a mean-field microkinetic model on RPBE//rev-vdW-DF2 (worse than guessing on published processes) run on thermal ALD of Rh on Rh(111) from Rh(acac)(cod), then O2, then CH3OH, doses: 10 Pa for 2 s then 100 Pa for 10 s then 100 Pa for 10 s, with 5 s purges, acac: acetylacetonate, cod: 1,5-cyclooctadiene (remark: this model missed its lab check; the model has no sink for the precursor's carbon, so any that stays limits growth; no growth of Rh, with solid RhO2 favoured; that may be false, as this functional puts deposition too far uphill) finished: net Rh growth per cycle (100 °C) = 0.00 atoms/nm², net Rh growth per cycle (200 °C) = 0.00 atoms/nm², net Rh growth per cycle (300 °C) = 0.00 atoms/nm²
rev-vdW-DF2//r²SCAN+rVV10 run on bare (010) surface of α-MoO₃, ligand transfer O* + COF2 → O-COF* + F*, which hands F to a top Mo atom (originally bonded to 6 O), 1.29 nm² supercell (remark: not checked against measurements; the slab may be too thin) finished: activation barrier (from the adsorbed state) = 1.45 eV, transition-state energy (relative to the separated reactants) = 1.27 eV, reverse barrier = 1.01 eV, overall barrier (largest rise from any state to a later one) = 1.45 eV
HSE06 hybrid DFT run on α-Al2O3 in R-3c, vacancy of O next to a vacancy of O, charge -1, spin 1/2, about Ci symmetry, nucleus: Al with 5 O at 1.88 to 1.98 Å, 2.86 Å from the atom with the most spin, mean of 2 alike (remark: the isotropic part lacks core polarization) finished: isotropic ²⁷Al hyperfine coupling a = 43.9 MHz, axial ²⁷Al hyperfine coupling b (A∥ = a + 2b) = 2.30 MHz
DFT (PBEsol) run on a single Cu adatom on Cu(111) with Bi in a quarter of its top layer (remark: the same calculation in r2SCAN+rVV10 missed its lab check on metal adatoms; the added element's arrangement is assumed) finished: adsorption energy from the free atom (negative if bound) = -2.942 eV
r²SCAN + a Boltzmann size-effect model run on tetragonal Mo5Si3 in I4/mcm, (101) top surface, current in that plane and perpendicular to [11-1], single crystal with fully diffuse surfaces (remark: not checked against measurements; its bulk resistivity comes from a calculation that missed its lab check) finished: thin-film resistivity at 295 K (5 nm thick) = 54.6 μΩ cm, thin-film resistivity at 295 K (10 nm thick) = 47.2 μΩ cm, thin-film resistivity at 295 K (20 nm thick) = 43.6 μΩ cm
rev-vdW-DF2//r²SCAN+rVV10 run on TiN(100) (clean surface), MoF6 adsorbed on a full inhibitor layer of acetic acid (bound by AcOH → C2H3O2* + ½ H2; 5.6 per nm²), less one molecule per cell,, surface cell area 1.78 nm² (remark: not checked against measurements) finished: molecular adsorption energy (negative if bound) = -3.04 eV
LAK run on InCd₃ in Pm-3m (remark: not checked against measurements; the lattice has imaginary phonons at 295 K in one or more functionals) finished: product ρλ of resistivity and mean free path (constant mean free path) = 8.44 ×10⁻¹⁶ Ω m²
HSE06 hybrid DFT run on rhombohedral aluminum fluoride, interstitial W (Wᵢ) (remark: a lower state may be missing; spin-orbit coupling matters here, and is left out; less sure for a partly filled d or f shell; the host's gap may be too narrow; this method missed its lab check) finished: transition level above valence band (+4/+3) = 1.91 eV, transition level below conduction band (+4/+3) = 8.62 eV, transition level above valence band (+3/+2) = 4.12 eV, transition level below conduction band (+3/+2) = 6.42 eV, transition level above valence band (+2/+1) = 6.74 eV, transition level below conduction band (+2/+1) = 3.80 eV
r2SCAN meta-GGA run on amorphous gallium-zinc oxide (1:5 Ga:Zn), O atom (bonded to 1 Ga and 3 Zn; 2.93 Å from the defect) at an O vacancy (charge +2; the missing O was bonded to 1 Ga and 2 Zn; nearest metals Zn at 2.3 Å, Zn at 2.6 Å, Zn at 2.7 Å, Zn at 2.7 Å and Ga at 3.1 Å) (remark: such values missed their lab check; a learned potential made the glass; includes a lasting rearrangement of the glass) finished: quadrupole coupling C_Q of ¹⁷O = -2.97 MHz, field-gradient asymmetry η = 0.64
B2GP-PLYP-D3(BJ)//ωB97X-D3(BJ) run on gaseous Mo(C6H6)(CO)2, name: (benzene)dicarbonylmolybdenum finished: electronic energy of the triplet relative to the singlet = 0.58 eV
HSE06 on r²SCAN geometries run on a-InGaZnO (In:Ga:Zn = 1:1:2), O atom (bonded to 1 Ga and 2 Zn; 2.77 Å from the defect) at an O vacancy (charge 0; the missing O was bonded to 1 In, 1 Ga and 2 Zn; nearest metals Ga at 1.7 Å, Zn at 1.7 Å, In at 1.8 Å, Zn at 2.3 Å and In at 3.4 Å) (remark: such values missed their lab check; a learned potential made the glass) finished: quadrupole coupling C_Q of ¹⁷O = 4.06 MHz
harmonic transition-state theory on RPBE//rev-vdW-DF2 run on the reaction CH3C(O)CHC(CH2)O* → CH3CCHC(CH2)O* + O* on Co/Si-terminated CoSi(100) finished: log10 of the forward rate constant in s⁻¹ (200 °C) = -1.9, log10 of the forward rate constant in s⁻¹ (300 °C) = 0.7, log10 of the forward rate constant in s⁻¹ (400 °C) = 2.6, log10 of the backward rate constant in s⁻¹ (300 °C, per site at unit coverages) = 3.0